Formula & Space group & Method & Absorption of a small sphere in water (400 to 700 nm) [μm²/μm³] & Absorption of a small sphere in water (700 to 1350 nm) [μm²/μm³] \\
\hline
Mg-Ni-Ir compound Mg₂NiIr & Fm3̄m, No. 225 & r2SCAN meta-GGA & 24 & 4.5 \\
Y-Ir-Zn compound YIrZn & Pnma, No. 62 & r2SCAN meta-GGA & 12 & 4.5 \\
Ti-Rh-Pd-In compound TiRhPdIn & I4̄m2, No. 119 & r2SCAN meta-GGA & 9.9 & 4.2 \\
Sr₂GaSbP & P2₁/m, No. 11 & r2SCAN+rVV10 & 11 & 4.9 \\
hafnium ruthenium silicide HfRuSi₂ & Immm, No. 71 & r2SCAN meta-GGA & 13 & 5.9 \\
Y2Ir3CuGa4 & P-4m2 & r2SCAN meta-GGA & 19 & 5.3 \\
TiMnNi₂Pt₂Al₂ & P4̄m2, No. 115 & r2SCAN meta-GGA & 14 & 6.5 \\
Mg-Rh-Ag compound Mg₄Rh₂Ag & R3̄m, No. 166 & r2SCAN meta-GGA & 23 & 4.4 \\
Ca-La-Rh compound Ca₂LaRh₂ & Immm, No. 71 & r2SCAN meta-GGA & 16 & 6.4 \\
La3Pt2Zn2Si4 & Immm & r2SCAN meta-GGA & 14 & 7.0 \\
Y5GeP4 & I4/m & r2SCAN meta-GGA & 16 & 9.7 \\
Zr-Ta-Ru compound ZrTa₅Ru₆ & P2/m, No. 10 & r2SCAN meta-GGA & 8.7 & 4.1 \\
Ca-Sc-Pt compound CaSc₃Pt₈ & R3m, No. 160 & r2SCAN meta-GGA & 12 & 4.0 \\
Sc6AsP3S2 & C2/m & r2SCAN meta-GGA & 12 & 14 \\
HfZrPt & Fmmm & r2SCAN meta-GGA & 16 & 4.6 \\
Ni-Cu-Al compound NiCu₄Al₅ & C2/m, No. 12 & r2SCAN meta-GGA & 13 & 6.8 \\